According to DFT (r2SCAN), monoclinic AgI2O6 (No. 4) has an Ag-projected spin moment magnitude from a calculation with spin-orbit coupling of 0.47 Bohr magnetons.

According to DFT (r2SCAN), rhombohedral Li4NpPa3Se8 (No. 166) has a Pa-projected spin moment magnitude from a calculation with spin-orbit coupling of 1.19 Bohr magnetons and a Np-projected spin moment magnitude from a calculation with spin-orbit coupling of 3.64 Bohr magnetons.